an O vacancy near the interface of amorphous Al2O3 on amorphous In3GaZn2O8, 5.2 Å into the amorphous Al2O3 from interface 1, at a site bonded to 4 Al / TASK (remark: one site in one model; shallow levels aren't counted; a nearby site is lower; a lower state of another sort isn't counted; a lower structure may be missing) / stable defect charge from VBM to CBM of amorphous In3GaZn2O8: 2 e
interstitial-type H defect near the boundary of non-crystalline HfO2 on non-crystalline In3GaZn2O8, 6.2 Å into the amorphous HfO2 from interface 2, bonded to 1 O at charge +1, bonded to 3 Hf at charge -1 / HSE06 (remark: one site in one model; shallow levels aren't counted) / stable defect charge from VBM to CBM of amorphous In3GaZn2O8: 1 e